First-principles data

crystal & symmetry & system & functional & result \\
\hline
SnTe5 & P2/m & (100) surface, 11.0 Å film & HSE06 & calculated band gap 0.00 eV \\
Rb2Cu2HfTe4 & C222 & substitutional Bi on the Te site (Bi_Te), substituted fraction x = 1/16 & r2SCAN & net magnetic moment of the simulation cell (spin only) 1 μ_B; max. atomic spin moment ms 0.230 μ_B \\
PrTlMo2O8 & P4/nnc & substitutional W on the Mo site (W_Mo), substituted fraction x = 1/4 & PBEsol & net magnetic moment of the simulation cell (spin only) 4 μ_B; max. atomic spin moment ms 1.856 μ_B \\
dicobalt germanide(1 0 0) surface & Pnma & 7.4 Å slab & MACE-MPA-0 (machine-learned potential) & surface formation energy 1.67 J/m^2 \\